DFT results

formula & space group & system & theory & remark & result \\
\hline
isolated slab with 6 metal-atom layers built from bulk P42/nmc Hf$_{0.5}$Zr$_{0.5}$O$_{2}$ in the (110) orientation & - & Miller indices referred to a 3.6 × 3.6 × 5.2 Å cell, alternating Hf and Zr planes, 2 NH$_{3}$ adsorbed per 26 Å² cell on each surface & r2SCAN+rVV10 & not checked against measurements; it may have no barrier to the lower form; only metastable & polar displacement of the cations relative to the anions in the film's middle (in-plane magnitude) 0.025 Å; polar displacement of the cations relative to the anions in the film's middle (out-of-plane magnitude) 0.000 Å \\
p(2×2)-reconstructed clean Si(100) with buckled dimers & - & one impact of a neutral 12 eV He atom, incidence ⊥ surface, top-layer Si 1.79 Å off the incident axis, another Si 0.84 Å off it at depth 1.4 Å, slab T = 0 K, depth from the top host atom (+ below, − above) & r2SCAN molecular dynamics & one trajectory, not a mean & gain in potential energy (at 88.7 fs) 1.89 eV \\
the gas-phase reaction Si(CH3)2(N(CH3)2)2 + B(OH)(OSiH3)2 → Si(CH3)2(N(CH3)2)(OB(OSiH3)2) + HN(CH3)2 & - & second reactant: a molecular model of boron's hydroxyl; surface modeled: silica & PBE0-D3(BJ)//ωB97X-D3(BJ) & not checked against measurements & reaction enthalpy at 298 K -55.5 kJ/mol \\
polar orthorhombic (Pca21) Hf0.5Zr0.5O2 with Mg on 9.38% of the cation sites and compensating vacancies on 4.69% of the O sites & - & stress-free, one quasi-random Zr15Hf14Mg3O61 cell & DFT (PBEsol) & not checked against measurements & calculated band gap (counting any defect levels) 3.62 eV \\
hydroxylated monoclinic HfO2(-111), with 2.3 terminal OH and 2.3 bridging OH per nm² & - & adsorbed product of the step O-H* + SiMe3Cl → O-SiMe3* + HCl, coverage 0.76 per nm² & r2SCAN on r2SCAN+rVV10 geometries & the product may have lower forms & shift of the vacuum level by the adsorbate (relative to the adsorbate-free surface) -0.13 eV \\
the gas-phase dissociative ionization e⁻ + C2F3Cl → CFClCF⁺ + F + 2 e⁻ & - & parent molecule: chlorotrifluoroethylene & B2GP-PLYP-D3(BJ)//ωB97X-D3(BJ) & this method's mean absolute error is over its lab check's limit; a ground state's spin is unsure & thermochemical threshold energy at 0 K 15.01 eV \\
amorphous indium gallium zinc oxide with an atomic ratio of In:Ga:Zn = 1:1:2 & - & O atom (neighbours Ga at 1.81 Å (which has 4 O), In at 2.13 Å (5 O), In at 2.19 Å (5 O); 2.43 Å from the defect) at interstitial H (charge -1; as H on metal; nearest metals In at 1.8 Å, In at 2.0 Å, In at 2.9 Å, Zn at 3.0 Å and Zn at 3.0 Å) & r2SCAN ΔSCF & not checked against measurements; a learned potential made the glass; usually not the lowest form at this charge; includes a lasting rearrangement of the glass; without the cell's charged background, about 0.2 eV higher per unit of positive charge & core-level O 1s binding-energy shift (relative to its element's mean in the defect-free film) -0.54 eV \\
glassy Zr$_{2}$Al$_{2}$O$_{7}$ & - & one H2O molecule, most stable site in a single supercell, center 1.09 Å from the nearest unperturbed host atom, shortest guest–host distance d(H–O) = 1.35 Å & rev-vdW-DF2 on r2SCAN+rVV10 geometries & not checked against measurements; a learned potential made the glass; bonds of the glass change; for the intact gas, which may also react with the glass & solution energy (from the free gas, negative if bound) 0.17 eV \\
clean Si(001)-2×1 & - & reaction BH3(g) → BH2* + H* (dissociative adsorption) at neighbouring atoms of two dimers in one row (bare Ge and bare Ge), 2.36 nm² cell & r2SCAN+rVV10 & - & B-Ge distance at the transition state (a bond that the reaction forms) 2.09 Å; H-Ge distance at the transition state (a bond that the reaction forms) 1.62 Å; B-H distance at the transition state (a bond that the reaction breaks) 1.88 Å; lower bound on the transition state's imaginary frequency 427 cm-1 \\
an extra Ir atom in amorphous HfO2 & - & charge +3, mean over cells' lowest sites & r2SCAN meta-GGA & this method missed its lab check; a learned potential made the glass & distance from Ir to its nearest atom 2.02 Å \\
Cu on Ta's site in amorphous TaC & - & mean over sites & RPBE on r2SCAN geometries & not checked against measurements; a learned potential made the glass & substitution energy (against bulk Cu and bulk Ta) 2.56 eV \\
Al & Fm-3m & Mo-N pair (Mo on Al's site and interstitial N), 108-site supercell, 4.29 Å apart, sharing 1 host neighbour, N beside 4 Al & RPBE on rescaled r2SCAN geometries & not checked against measurements; takes r2SCAN's k-mesh correction, which is too large for this functional; the interaction reaches far, so further shells and periodic images may matter; may not be converged with the k-mesh & binding energy (positive if they attract) 0.153 eV \\
the gas-phase dissociative electron attachment e⁻ + Nb(O)H → NbH⁻ + O & - & - & B2GP-PLYP-D3(BJ)//ωB97X-D3(BJ) & not checked against measurements; a ground state's spin is unsure; spin-contaminated & thermochemical threshold energy at 0 K 7.18 eV \\
pair of neutral Li and Cd atoms in vacuum & - & lowest state found, E(AB) − E(A) − E(B) & scalar-relativistic PBE0 & not checked against measurements & interaction energy (0.35 Å apart) 849.3 eV; interaction energy (0.4 Å apart) 598.0 eV; interaction energy (0.45 Å apart) 433.3 eV; interaction energy (0.5 Å apart) 322.8 eV; interaction energy (0.6 Å apart) 191.7 eV; interaction energy (0.7 Å apart) 120.2 eV \\
hexagonal Nb$_{5}$Ge$_{3}$B & P6$_{3}$/mcm & geometry optimized at the r²SCAN level & LAK & - & ballistic conductance per area (across the (0001) plane) 0.542 ×10¹⁵ S/m²; ballistic conductance per area (across the (10-10) plane) 0.431 ×10¹⁵ S/m²; ballistic conductance per area (across the (11-20) plane) 0.434 ×10¹⁵ S/m²; ballistic conductance per area (across the (10-11) plane) 0.490 ×10¹⁵ S/m² \\
first intermediate of Si-N bond cleavage by OH⁻ in the silicon nitride cluster model Si(NHSiH$_{3}$)(OH)$_{2}$-NHSiH$_{3}$ in aqueous solution & - & 3 further explicit waters, etchant at 1 mol/L, associative path; at this point: adduct & ωB97M-V/SMD//B3LYP-D4 & - & Si-N Wiberg bond order (bond to the leaving group) 0.68; intrinsic atomic orbital charge on the central Si 1.77 e; intrinsic atomic orbital charge on the leaving N -1.17 e \\
gas-phase dissociation Ti(CF3)(OMe)3⁻ → Ti(OMe)3 + CF3⁻ & - & - & ωB97M-V//ωB97X-D3(BJ) & not checked against measurements & dissociation energy at 0 K 1.96 eV \\
beta-Si3N4 & P63/m & As on N's site, on the N site with 3 Si neighbours at a mean 1.73 Å, net spin 1 μB at charge +1 and 0 μB at charge 0, in a metastable form at charge 0 & HSE06 hybrid DFT & one charge is never the lowest (negative U); such values missed their lab check & emission width at 0 K (electron capture at charge +1) 0.61 eV; emission width at 0 K (hole capture at charge 0) 0.58 eV \\
cubic IrAl & Pm-3m & unsupported 3.03-nm-thick nanosheet with (111) faces, made, 35 atomic layers thick, Al-terminated top and bottom, current in the [10-1] direction at 300 K, site-projected within atomic spheres & r2SCAN meta-GGA & - & share of the ballistic conductance (layer 1 from the top, Al) 1.5 %; share of the ballistic conductance (layer 2 from the top, Ir) 10.6 %; share of the ballistic conductance (layer 3 from the top, Al) 0.8 %; share of the ballistic conductance (layer 4 from the top, Ir) 5.8 %; share of the ballistic conductance (layer 5 from the top, Al) 0.2 %; share of the ballistic conductance (layer 6 from the top, Ir) 5.1 % \\
V_S defect in a suspended 1T-ZrS$_{2}$ monolayer & - & - & r2SCAN+rVV10 + SOC & a shallow level, mostly set by the cell's size; depends on the cell's size; such values missed their lab check & transition level above valence band (+2/+1) 0.98 eV; transition level below conduction band (+2/+1) 0.52 eV; transition level relative to the vacuum level (+2/+1) -5.78 eV; transition level above valence band (+1/0) 1.30 eV; transition level below conduction band (+1/0) 0.20 eV; transition level relative to the vacuum level (+1/0) -5.46 eV \\
ScAg4 & I4/m & r2SCAN structure & HSE06 + Boltzmann transport with a constant mean free path & the same calculation in r2SCAN missed its lab check & apparent carrier density from the size of the mean Hall coefficient at 295 K 2.52 ×10²² cm⁻³; Hall mobility at 295 K per nm of mean free path 1.56 cm²/(V s) \\
acid hydrolysis reaction [B(OH)$_{2}$F–F]⁻(aq) + H$_{3}$O⁺(aq) (B–F cleavage) & - & dissociative mechanism, 3 additional explicit waters, etchant concentration 1 mol/L & r2SCAN-D4/SMD//B3LYP-D4 & this method missed its lab check & Gibbs energy barrier at 25 °C (largest rise from the reactants or any minimum reached first) 48.4 kJ/mol; log10 of the Eyring rate per bond in s⁻¹ (25 °C, 1 mol/L of etchant) 4.3 \\
the reaction Ru(C6H6)(chd)* → Ru(cyclo[CCHCHCHCHCH])(chd)* + H* on Ru(0001) precovered with 1.3 C6H6 per nm² & - & 1.59 nm² cell, chd: 1,3-cyclohexadiene & rev-vdW-DF2 & this method puts whole depositions too far uphill & reaction energy (each species adsorbed separately) -2.45 eV \\
non-crystalline InGaZnO$_{4}$ & - & H atom (of a hydroxyl; nearest O at 0.999 and 1.59 Å; its O has In at 2.05 Å (which has 5 O), In at 2.15 Å (6 O)) at an O vacancy holding two H (charge +2; as one H on metal and a hydroxyl; the missing O was bonded to 3 In and 1 Zn; nearest metals Zn at 1.7 Å, In at 2.2 Å, In at 2.3 Å, In at 2.5 Å and Zn at 3.0 Å) & HSE06 on r2SCAN geometries & such values missed their lab check, which had only other elements; a learned potential made the glass & quadrupole coupling C_Q of ²H 0.191 MHz; field-gradient asymmetry η 0.13 \\